compound & case & theory & remark & log10 of the reaction probability per collision from the gas (300 °C, if the layer doesn't block it) \\
\hline
HCOOH* → CHOH* + O* step on an Ru(0001) slab with 1.3 chd per nm² already adsorbed & 1.59 nm² cell, chd: 1,3-cyclohexadiene & harmonic transition-state theory on RPBE//rev-vdW-DF2 & the search may have missed a lower arrangement of the layer; any barrier to entering the layer is left out & -12.3 \\